Simulation summary

1. single adatom of Al at a step of type A (square microfacet) on Os(0001): transition-state theory on r²SCAN+rVV10 (remark: this method missed its lab check on barriers) rate per path of hopping on the terrace (25 °C) 8.9e+08 s⁻¹, rate per path of hopping on the terrace (100 °C) 4.8e+09 s⁻¹, rate per path of hopping on the terrace (250 °C) 3.3e+10 s⁻¹, rate per path of hopping on the terrace (400 °C) 9.7e+10 s⁻¹
2. single Fe adatom at a triangular-microfacet step edge (B step) on the (111) face of Pd: transition-state theory on r²SCAN+rVV10 with PBEsol's prefactor (remark: this method missed its lab check on barriers; the adatom is metastable, as it's lower once it enters or rearranges the surface; the slab's magnetism may be an artefact; only a scale, as the barrier is under 3 kT) rate per path of hopping on the terrace (250 °C) 1.8e+11 s⁻¹, rate per path of hopping on the terrace (400 °C) 3.3e+11 s⁻¹
3. Co adatom at a close-packed Ir(100) step: transition-state theory on PBEsol with r²SCAN+rVV10's prefactor (remark: the same calculation in r2SCAN+rVV10 missed its lab check on barriers) rate per path of hopping on the terrace (25 °C) 0.00021 s⁻¹, rate per path of hopping on the terrace (100 °C) 0.41 s⁻¹, rate per path of hopping on the terrace (250 °C) 2400 s⁻¹, rate per path of hopping on the terrace (400 °C) 290000 s⁻¹
4. a single Ag adatom at a close-packed step of Au(100): transition-state theory on r²SCAN+rVV10 (remark: this method missed its lab check on barriers) rate per path of hopping on the terrace (25 °C) 410 s⁻¹, rate per path of hopping on the terrace (100 °C) 38000 s⁻¹, rate per path of hopping on the terrace (250 °C) 6.8e+06 s⁻¹, rate per path of hopping on the terrace (400 °C) 1.2e+08 s⁻¹
5. single adatom of Au at a step of type A (square microfacet) on Hf(0001): transition-state theory on PBEsol (remark: the same calculation in r2SCAN+rVV10 missed its lab check on barriers) rate per path of hopping on the terrace (25 °C) 7.5e+07 s⁻¹, rate per path of hopping on the terrace (100 °C) 5.4e+08 s⁻¹, rate per path of hopping on the terrace (250 °C) 5.2e+09 s⁻¹, rate per path of hopping on the terrace (400 °C) 1.8e+10 s⁻¹
6. a single Pd adatom at a close-packed step of Nb(110): transition-state theory on r²SCAN+rVV10 with PBEsol's prefactor (remark: this method missed its lab check on barriers; the program warned about an electronic state; the slab's magnetism may be an artefact) rate per path of hopping on the terrace (25 °C) 36000 s⁻¹, rate per path of hopping on the terrace (100 °C) 1.2e+06 s⁻¹, rate per path of hopping on the terrace (250 °C) 6.9e+07 s⁻¹, rate per path of hopping on the terrace (400 °C) 6.4e+08 s⁻¹
7. single adatom of Mn at a step of type A (square microfacet) on Pt(111): transition-state theory on RPBE with PBEsol's prefactor (remark: the same calculation in r2SCAN+rVV10 missed its lab check on barriers) rate per path of hopping on the terrace (25 °C) 7.8e+09 s⁻¹, rate per path of hopping on the terrace (100 °C) 2.5e+10 s⁻¹, rate per path of hopping on the terrace (250 °C) 9.3e+10 s⁻¹
8. Mn adatom at a close-packed Ta(110) step: transition-state theory on RPBE with PBEsol's prefactor (remark: the same calculation in r2SCAN+rVV10 missed its lab check on barriers; functionals disagree on its spin) rate per path of hopping on the terrace (25 °C) 1.3e+07 s⁻¹, rate per path of hopping on the terrace (100 °C) 1.5e+08 s⁻¹, rate per path of hopping on the terrace (250 °C) 2.4e+09 s⁻¹, rate per path of hopping on the terrace (400 °C) 1.1e+10 s⁻¹
9. In adatom at a close-packed Rh(100) step: transition-state theory on RPBE with PBEsol's prefactor (remark: the same calculation in r2SCAN+rVV10 missed its lab check on barriers) rate per path of hopping on the terrace (25 °C) 530000 s⁻¹, rate per path of hopping on the terrace (100 °C) 1.2e+07 s⁻¹, rate per path of hopping on the terrace (250 °C) 4.4e+08 s⁻¹, rate per path of hopping on the terrace (400 °C) 3.3e+09 s⁻¹
10. a single Pd adatom at a B step (with a triangular microfacet) of Ti(0001): transition-state theory on RPBE with PBEsol's prefactor (remark: the same calculation in r2SCAN+rVV10 missed its lab check on barriers; only a scale, as the barrier is under 3 kT) rate per path of hopping on the terrace (400 °C) 2e+11 s⁻¹